First-principles data

formula  space group  case  method  remark  result
conversion of adsorbed CH2C(C)CH2 and adsorbed oxygen into adsorbed CH2C(C)CH and adsorbed OH on Mo(111)  -  -  rev-vdW-DF2  not checked against measurements  reaction energy relative to isolated adsorbed species, without coadsorbate interactions 0.22 eV
cubic boron phosphide  F-43m  perfect a/2⟨110⟩ edge dislocation with a ⟨110⟩ line on {001}, Burgers vector 1/2⟨110⟩, line along ⟨110⟩, glide plane (001), core structure: 5/7 ring, dipole array with cores 15 Å apart  DFT (r2SCAN)  the same calculation in HSE06 missed its lab check; the crystal between the cell's cores is strongly sheared  highest occupied level relative to the bulk VBM, over both cores (bulk band gap 1.42 eV) 0.28 eV; lowest empty electronic level of the two cores, referenced to the bulk E_v (E_g,bulk = 1.42 eV) 0.73 eV
tetragonal molybdenum disilicide  I4/mmm  Al_Mo  DFT (r2SCAN)  not checked against measurements; may not be converged with the cell's size  relative formation energy of Al (most stable site = 0) under extreme Mo-rich conditions, at which a native defect forms at no energy cost 7.43 eV; relative formation energy of Al (most stable site = 0) under extreme Si-rich conditions, at which a native defect forms at no energy cost 0.00 eV; relative formation energy of Al (most stable site = 0) at chemical potentials midway between the two limits 3.00 eV
oxygen atom adsorbed on the (111) surface of iridium  -  oxygen in the energetically favored site, area density 1.7 nm⁻²  rev-vdW-DF2  -  Δz of O from the topmost clean-surface atoms (positive outward) 1.32 Å; O–Ir nearest-neighbour distance 2.06 Å; Bader charge on O -0.73 e
silanol-terminated SiO2 (α-cristobalite, (101) face) with 4.9 single ≡Si–OH sites per nm²  -  C atom (in C3H7Cl2Si; bonded to 2 H and 2 C) of the adsorbed product of the step O-H* + Si(nPr)Cl3 → O-Si(nPr)Cl2* + HCl, adsorbate coverage of 0.61 per nm²  r²SCAN ΔSCF on r²SCAN+rVV10 geometries  its lab check passed, but had no case like this; the product may have lower forms  carbon 1s ionisation energy referred to the adsorbate-free surface's vacuum level after calibration against a single measured line 290.41 eV
silicon  -  Sn_Si-Ga_Si, charge 0, spin 1/2, about C3v symmetry, nucleus: Si with 3 Si at 2.34 to 2.35 Å and 1 Sn at 2.53 Å, 2.53 Å from the atom with the most spin, mean of 3 alike  hybrid DFT (HSE06)  probably depends on the cell's size  integrated spin magnetization in the atom's Voronoi volume 0.026 electrons; spin-up minus spin-down p occupation in the atom's PAW sphere 0.009 electrons; d-orbital spin population in the atom's PAW sphere 0.002 electrons
model native oxide of Mo: a-MoO3, 4.1 OH nm⁻²  -  reaction C3H9Si* + H2 → C3H10Si + H* at a full inhibitor layer of (dimethylamino)trimethylsilane (bound by SiMe3(NMe2) + H* → SiC3H9* + C2H7N; 2.7 per nm²), cell footprint 1.46 nm², gas pressure set to 10 Pa  transition-state theory on rev-vdW-DF2//r²SCAN+rVV10  r2SCAN+rVV10 missed its lab check on layers' densities and losses; one patch of a glass that a learned potential made; the loss may only thin the layer; with estimated vibrations  log10 of the net rate per site in s⁻¹ at 150 °C, for this reaction in the absence of competing ones -25.4; log10 of the net rate per site in s⁻¹ at 250 °C, for this reaction in the absence of competing ones -20.0; log10 of the net rate per site in s⁻¹ at 350 °C, for this reaction in the absence of competing ones -16.4; log10 of the net rate per site in s⁻¹ at 450 °C, for this reaction in the absence of competing ones -13.8
the reaction 4 CoAl(s) + Co(iPr-amd)2(g) → 4 AlN(s) + 5 Co(s) + 15/2 C(s) + 17/2 CH4(g)  -  iPr-amd: N,N'-diisopropylacetamidinate  rev-vdW-DF2  this method missed its lab check, putting depositions too far uphill  electronic energy change of the reaction, ΔE -12.08 eV; Δ_rG at 200 °C, p_i = 1 bar for every gas -17.25 eV; Δ_rG at 300 °C, p_i = 1 bar for every gas -18.17 eV; Δ_rG at 400 °C, p_i = 1 bar for every gas -19.05 eV
aqueous conversion of [Cu(C2H6O7P2)(H2O)3] (square pyramidal, doublet, ligand bound by 2 phosphoryl O, protonated at alcohol O and phosphoryl O ×2) to [Cu(C2H6O7P2)(H2O)4] (square pyramidal, doublet, ligand bound by 1 phosphoryl O, protonated at alcohol O and phosphoryl O ×2)  -  balanced by liquid water; ligand, in any protonation state: 1-hydroxyethane-1,1-diphosphonate  PBE0-D3(BJ)/SMD//B3LYP-D4 with no outer waters  not checked against measurements  standard Gibbs free energy change at 25 °C 11.1 kJ mol⁻¹
the aqueous equilibrium [Ce(H2O)9]⁴⁺ + HPO4²⁻ ⇌ [Ce(H2PO4)(OH)(H2O)6]²⁺ + 2 H2O  -  ligand, in any protonation state: phosphate  ωB97M-V/C-PCM//B3LYP-D4 with no outer waters  the same calculation in ωB97M-V/SMD missed its lab check  common logarithm of the equilibrium binding constant at 25 °C 49.5
a-InGaZnO4 (low density, 5.24 g/cc)  -  O atom (bonded to 2 In and 2 Zn; to 2 In and 1 Zn without the defect; 3.00 Å from the defect) at an O vacancy holding two H (charge 0; as two H on metals; the missing O was bonded to 2 Ga and 2 Zn; nearest metals Ga at 1.8 Å, Zn at 2.1 Å, Ga at 2.7 Å, Zn at 2.7 Å and Zn at 3.6 Å)  DFT (r2SCAN)  not checked against measurements; a learned potential made the glass; includes a lasting rearrangement of the glass; with the core hole its sign may differ  initial-state chemical shift of the O 1s binding energy from its mean in the defect-free film 0.01 eV; defect-induced initial-state shift in the O 1s binding energy of the same atom 0.57 eV
V_Se–V_Se (adjacent, opposite faces) in free-standing 1T-ZrSe2 monolayer  -  -  hybrid DFT (HSE06)  a shallow level, mostly set by the cell's size; depends on the cell's size; the same atoms are lower as another defect; such values missed their lab check  (1+/0) charge transition level above the VBM 1.02 eV; (1+/0) charge transition level below the CBM 0.18 eV; (+1/0) charge transition level relative to the vacuum level -5.16 eV
a free-standing (101) film of 6 cation layers cut from polar orthorhombic (Pca21) Hf0.5Zr0.5O2  -  polar axis c, Hf and Zr in alternate planes, with 1 × (OH⁻ added on the positive face and H⁺ added on the negative face) per 37 Å² cell  r²SCAN on r²SCAN+rVV10 geometries  not checked against measurements; sensitive to the arrangement of H  vacuum-level shift on going from the negatively to the positively polarised face 0.04 eV
cubic MgIn3  Pm-3m  -  r²SCAN + Boltzmann transport  this method missed its lab check  phonon-limited electron mean free path at 295 K, calculated as ρλ divided by the phonon-limited resistivity 12.0 nm; current-weighted average mean free path of electrons at 295 K 12.5 nm
free pair of neutral niobium and xenon atoms  -  lowest state found, impact parameter b = 0, vs. E_cm  scalar-relativistic MP2  not checked against measurements  distance of closest approach at 1000 eV 0.711 Å; distance of closest approach at 3000 eV 0.508 Å
interstitial O2 in amorphous InGaZnO_x (In:Ga:Zn = 3:2:1)  -  site adjoining a void, optimized at q = 0 to O2 of spin multiplicity 3, one O with a 2.50 Å bond to In, the other with no M–O bond  HISS  a learned potential made the glass; not checked against measurements, and a related check on crystals missed; one site in one model  effective correlation energy U_eff 0.68 eV